Calculated properties

Compound & System & Theory & Remark & Result \\
\hline
bare Ru(0001) & reaction HfCp2Me2 → C12H15Hf* + H* (by C-H scission; HfCp2Me2 = bis(cyclopentadienyl)dimethylhafnium) at a full inhibitor layer of (dimethylamino)trimethylsilane (bound by SiMe3(NMe2) → SiC5H14N* + ½ H2; 1.9 per nm²), 1.57 nm² cell, gas at 10 Pa & transition-state theory on rev-vdW-DF2//r²SCAN+rVV10 & not checked against measurements; assumes that the H is carried off; the inhibitors move aside, over an unknown barrier; with estimated vibrations & log10 of the net rate per site in s⁻¹, ignoring competing reactions (150 °C) -2.9; log10 of the net rate per site in s⁻¹, ignoring competing reactions (250 °C) -3.0; log10 of the net rate per site in s⁻¹, ignoring competing reactions (350 °C) -3.0 \\
amorphous SiO2 with 4.1 OH per nm² & reaction CoCp(CO)2 → Co(C5H5)(CO)* + CO (CoCp(CO)2 = dicarbonyl(cyclopentadienyl)cobalt) at a full inhibitor layer of bis(dimethylamino)dimethylsilane (bound by SiMe2(NMe2)2 + H* → SiC4H12N* + C2H7N; 2.1 per nm²), less one molecule per cell,, 1.45 nm² cell, gas at 10 Pa & transition-state theory on r²SCAN+rVV10 & not checked against measurements; one patch of a glass that a learned potential made; the reference layer relaxed to a lower form; the slab has a lower form; with estimated vibrations & log10 of the net rate per site in s⁻¹, ignoring competing reactions (150 °C) -18.7; log10 of the net rate per site in s⁻¹, ignoring competing reactions (250 °C) -15.0; log10 of the net rate per site in s⁻¹, ignoring competing reactions (350 °C) -12.6 \\
H-passivated Si(100)-2×1 with each dimer atom bonded to one H & reaction Si-H* + MoO2Cl2 → Si-Cl* + MoHO2Cl, cell footprint 1.18 nm², gas pressure set to 10 Pa & transition-state theory on optB88-vdW//r²SCAN+rVV10 & r2SCAN+rVV10 missed its lab check on sticking probabilities; a lower, reacted state exists & log10 of the net rate per site in s⁻¹, ignoring competing reactions (150 °C) -6.7; log10 of the net rate per site in s⁻¹, ignoring competing reactions (250 °C) -5.5; log10 of the net rate per site in s⁻¹, ignoring competing reactions (350 °C) -4.7; log10 of the net rate per site in s⁻¹, ignoring competing reactions (450 °C) -4.1 \\
bare TiN(100) slab & reaction LaCp3 → La(C5H5)2* + C5H5* (LaCp3 = tris(cyclopentadienyl)lanthanum) at a full inhibitor layer of butanethiol (bound by BuSH → C4H9S* + ½ H2; 5.6 per nm²), cell footprint 1.78 nm², gas pressure set to 10 Pa & transition-state theory on r²SCAN+rVV10 & not checked against measurements; a surface atom is drawn up, over an unknown barrier; from a constrained structure, not a true saddle; its electronic state is in doubt; the final products' energy is unknown; the inhibitors move aside, over an unknown barrier; the reference layer relaxed to a lower form; the top may be a constrained point on the way into the layer; with estimated vibrations & log10 of the net rate per site in s⁻¹, ignoring competing reactions (150 °C) -97.0; log10 of the net rate per site in s⁻¹, ignoring competing reactions (250 °C) -78.7; log10 of the net rate per site in s⁻¹, ignoring competing reactions (350 °C) -66.2 \\
amorphous HfO2 with 6.7 OH/nm² & reaction OH* + toluidine → C7H8N* + H2O (toluidine = p-toluidine), cell footprint 1.19 nm², gas pressure set to 10 Pa & transition-state theory on optB88-vdW//r²SCAN+rVV10 & r2SCAN+rVV10 missed its lab check on sticking probabilities; one patch of a glass that a learned potential made & log10 of the net rate per site in s⁻¹, ignoring competing reactions (150 °C) -5.6; log10 of the net rate per site in s⁻¹, ignoring competing reactions (250 °C) -1.9; log10 of the net rate per site in s⁻¹, ignoring competing reactions (350 °C) -1.1; log10 of the net rate per site in s⁻¹, ignoring competing reactions (450 °C) -0.6 \\
(2×1)-O/Mo(110) with 1/2 ML of O at 3-fold sites & reaction Hf(NMe2)4 → C8H23HfN4* + H* (by C-H scission, on the surface's metal atoms; Hf(NMe2)4 = tetrakis(dimethylamido)hafnium) at a full inhibitor layer of butanethiol (bound by BuSH → C4H9S* + ½ H2; 5.0 per nm²), less one molecule per cell,, cell footprint 1.82 nm², gas pressure set to 10 Pa & transition-state theory on rev-vdW-DF2//r²SCAN+rVV10 & not checked against measurements; a product has no bond to the surface, and might desorb; an unconfirmed saddle; assumes that the H is carried off; the inhibitors move aside, over an unknown barrier; the reference layer relaxed to a lower form; with estimated vibrations & log10 of the net rate per site in s⁻¹, ignoring competing reactions (150 °C) -21.2; log10 of the net rate per site in s⁻¹, ignoring competing reactions (250 °C) -18.6; log10 of the net rate per site in s⁻¹, ignoring competing reactions (350 °C) -16.8 \\
clean W(110) & reaction [C8H17S]* + HfCp(NMe2)3 → NMe2* + [C8H17S]Hf(C5H5)(NMe2)2 (HfCp(NMe2)3 = (cyclopentadienyl)tris(dimethylamido)hafnium) at a full inhibitor layer of 1-octanethiol (bound by OctSH → C8H17S* + ½ H2; 6.1 per nm²), cell footprint 1.48 nm², gas pressure set to 10 Pa & transition-state theory on rev-vdW-DF2//r²SCAN+rVV10 & not checked against measurements; an inhibitor lifts off the surface, over an unknown barrier; from a constrained structure, not a true saddle; the final products' energy is unknown; with estimated vibrations & log10 of the net rate per site in s⁻¹, ignoring competing reactions (150 °C) -129.0; log10 of the net rate per site in s⁻¹, ignoring competing reactions (250 °C) -105.7; log10 of the net rate per site in s⁻¹, ignoring competing reactions (350 °C) -89.9 \\
amorphous Al2O3 with 7.2 OH/nm² & reaction Ru(acac)3 → Ru(acac)2* + acac* (Ru(acac)3 = tris(acetylacetonato)ruthenium), cell footprint 2.22 nm², gas pressure set to 10 Pa & transition-state theory on optB88-vdW//r²SCAN+rVV10 & r2SCAN+rVV10 missed its lab check on sticking probabilities; a lower, reacted state exists; one patch of a glass that a learned potential made; the product can fall back, so it assumes a further step that takes 1 s; the slab has a lower form; with estimated vibrations & log10 of the net rate per site in s⁻¹, ignoring competing reactions (150 °C) -14.9; log10 of the net rate per site in s⁻¹, ignoring competing reactions (250 °C) -13.1; log10 of the net rate per site in s⁻¹, ignoring competing reactions (350 °C) -13.9; log10 of the net rate per site in s⁻¹, ignoring competing reactions (450 °C) -14.4 \\
clean Cu(111) & reaction Ru(tmm)(CO)3 → Ru(CO)3* + tmm* (Ru(tmm)(CO)3 = tricarbonyl(trimethylenemethane)ruthenium) at a full inhibitor layer of butanoic acid (bound by nPrCOOH → C4H7O2* + ½ H2; 6.1 per nm²), less one molecule per cell,, cell footprint 1.48 nm², gas pressure set to 10 Pa & transition-state theory on optB88-vdW//r²SCAN+rVV10 & not checked against measurements; an unconfirmed saddle; the inhibitors move aside, over an unknown barrier; the product can fall back, so it assumes a further step that takes 1 s; with estimated vibrations & log10 of the net rate per site in s⁻¹, ignoring competing reactions (150 °C) -27.1; log10 of the net rate per site in s⁻¹, ignoring competing reactions (250 °C) -24.5; log10 of the net rate per site in s⁻¹, ignoring competing reactions (350 °C) -22.6 \\
bare TaN(100) (cubic, distorted) & reaction [C4H9O3P]H* + MoCl5 → [C4H9O3P]MoCl4* + HCl at a full inhibitor layer of butylphosphonic acid (bound by BuPO3H2 → PC4H10O3* + ½ H2; 5.2 per nm²), less one molecule per cell,, cell footprint 1.54 nm², gas pressure set to 10 Pa & transition-state theory on optB88-vdW//r²SCAN+rVV10 & not checked against measurements; a structure isn't fully relaxed; an upper limit; each molecule is taken to wait as the bound ion; from a constrained structure, not a true saddle; its electronic state is in doubt; the adsorbed precursor is ionized, so this holds only at about one per cell; the final products' energy is unknown; the ideal slab's distortion is peculiar to this cell; the reference layer relaxed to a lower form; the true top may be higher; with estimated vibrations & log10 of the net rate per site in s⁻¹, ignoring competing reactions (250 °C) -14.5; log10 of the net rate per site in s⁻¹, ignoring competing reactions (400 °C) -9.0; log10 of the net rate per site in s⁻¹, ignoring competing reactions (550 °C) -5.6 \\
Si0.5Ge0.5(100) surface with each dimer's Si bearing OH and its Ge bearing H, on alternate sides of the dimer row & reaction Ge-H* + MoOCl4 → Ge-Cl* + MoHOCl3, cell footprint 1.22 nm², gas pressure set to 10 Pa & transition-state theory on rev-vdW-DF2//r²SCAN+rVV10 & this method missed its lab check on sticking probabilities; an electron probably moves on adsorption; one random arrangement of the alloy; with estimated vibrations & log10 of the net rate per site in s⁻¹, ignoring competing reactions (150 °C) 0.7; log10 of the net rate per site in s⁻¹, ignoring competing reactions (250 °C) 2.8; log10 of the net rate per site in s⁻¹, ignoring competing reactions (350 °C) 3.5; log10 of the net rate per site in s⁻¹, ignoring competing reactions (450 °C) 3.1 \\
wurtzite CoO(0001) with 5.7 bridging OH per nm² (a model of native cobalt oxide) & reaction O-[C6H11]* + MoCl5 → O-MoCl4* + [C6H11]Cl* at a full inhibitor layer of 3-hexyne (bound by hexyne + H* → C6H11*; 2.8 per nm²), less one molecule per cell,, cell footprint 1.40 nm², gas pressure set to 10 Pa & transition-state theory on HSE06-D3(BJ)//r²SCAN+rVV10 & not checked against measurements; an unconfirmed saddle; its electronic state is in doubt; other bonds change too; with estimated vibrations & log10 of the net rate per site in s⁻¹, ignoring competing reactions (250 °C) -17.1; log10 of the net rate per site in s⁻¹, ignoring competing reactions (400 °C) -10.3; log10 of the net rate per site in s⁻¹, ignoring competing reactions (550 °C) -6.1 \\
amorphous Si3N4 with surface densities of 4.3 NH2 and 4.3 NH per nm² & reaction [C9H21NO3Si]H* + Ru(EtCp)2 → [C9H21NO3Si]Ru(EtCp)* + EtCpH (Ru(EtCp)2 = bis(ethylcyclopentadienyl)ruthenium) at a full inhibitor layer of (3-aminopropyl)triethoxysilane (bound by APTES → SiC9H22NO3* + H*; 1.7 per nm²), less one molecule per cell,, cell footprint 1.16 nm², gas pressure set to 10 Pa & transition-state theory on rev-vdW-DF2//r²SCAN+rVV10 & not checked against measurements; its edge-sharing tetrahedra may be unusually reactive; one patch of a glass that a learned potential made; the slab has a lower form; with estimated vibrations & log10 of the net rate per site in s⁻¹, ignoring competing reactions (150 °C) -26.6; log10 of the net rate per site in s⁻¹, ignoring competing reactions (250 °C) -21.8; log10 of the net rate per site in s⁻¹, ignoring competing reactions (350 °C) -18.5 \\
clean Pt(111) & reaction Hf(NMe2)4 → C8H23HfN4* + H* (by C-H scission; Hf(NMe2)4 = tetrakis(dimethylamido)hafnium) at a full inhibitor layer of butylphosphonic acid (bound by BuPO3H2 → PC4H10O3* + ½ H2; 4.8 per nm²), less one molecule per cell,, cell footprint 1.67 nm², gas pressure set to 10 Pa & transition-state theory on r²SCAN+rVV10 & not checked against measurements; other bonds change too; the reference layer relaxed to a lower form; with estimated vibrations & log10 of the net rate per site in s⁻¹, ignoring competing reactions (150 °C) -11.5; log10 of the net rate per site in s⁻¹, ignoring competing reactions (250 °C) -10.4; log10 of the net rate per site in s⁻¹, ignoring competing reactions (350 °C) -9.7 \\